Computed values

When AlGaPN [P-4m2] is calculated with LDA (remark: doubtful: it includes the strain energy of another functional's geometry), the formation energy per atom is -0.63 eV/atom.
When Y4AsBiSb2 [Cmmm] is calculated with PBEsol, the formation energy per atom is -1.23 eV/atom.
We ran MS-PBEl on Ga2Pb6Ca3Sr [R3m] and found that its formation energy per atom is -0.35 eV/atom.
We ran PBEsol on HgCd3SSeTe2 [Cm] and found that its formation energy per atom is -0.39 eV/atom.
When Lu3Zr [Pm-3m] is calculated with HSE06, the formation energy per atom is 0.14 eV/atom.
We ran rSCAN on Nb2CuSb3 [P-4m2] (remark: doubtful: it includes the strain energy of another functional's geometry) and found that its formation energy per atom is -0.22 eV/atom.
When La2InGe3Al4 [Amm2] is calculated with PBEsol, the formation energy per atom is -0.39 eV/atom.
We ran HSE06 on InMg2Rh3 [P4/mmm] (remark: doubtful: it includes the strain energy of another functional's geometry) and found that its formation energy per atom is -0.67 eV/atom.
When ReWSe2Te2 [P3m1] is calculated with MS-PBEl (remark: doubtful: it includes the strain energy of another functional's geometry), the formation energy per atom is -0.05 eV/atom.
When SnGe4Pb7 [P3m1] is calculated with HSE06, the formation energy per atom is 0.27 eV/atom.
When MoNbN [Pmn21] is calculated with LDA (remark: doubtful: it includes the strain energy of another functional's geometry), the formation energy per atom is -0.87 eV/atom.
We ran BEEF-vdW on SnPb2SSe2 [P-3m1] and found that its formation energy per atom is -0.56 eV/atom.